DFT results

r2SCAN+rVV10 predicts that hexagonal TaSi2(10-10) on orthorhombic TiGe2(111) has a work of interfacial separation of 2.79 J/m², a d_min (film–substrate) of 2.50 Å and a V_CPD of -0.518 eV.